the conversion of adsorbed HCOOH and adsorbed oxygen into adsorbed HCOO and adsorbed OH on Ru(10-15) was studied in harmonic transition-state theory on RPBE//rev-vdW-DF2 (remark: the barrier may be too low, as DFT didn't follow the whole path), where its base-10 logarithm of the per-site forward rate constant in s⁻¹ at 200 °C and unit coverages equals 9.6, its base-10 logarithm of the per-site forward rate constant in s⁻¹ at 300 °C and unit coverages equals 10.2, its base-10 logarithm of the per-site forward rate constant in s⁻¹ at 400 °C and unit coverages equals 10.7 and its log10 k_b (s⁻¹ per site, unit coverages) at 300 °C equals 1.0.
c-C5(ads) → CCCCC(ads) on Mo(321) (ring-C5: a ring of bare carbon atoms) was studied in harmonic transition-state theory on RPBE//rev-vdW-DF2, where its lg(k_fwd/s⁻¹) at 200 °C equals 9.7, its lg(k_fwd/s⁻¹) at 300 °C equals 10.3, its lg(k_fwd/s⁻¹) at 400 °C equals 10.7 and its log10 k_r (s⁻¹) for the reverse reaction at 300 °C equals -6.3.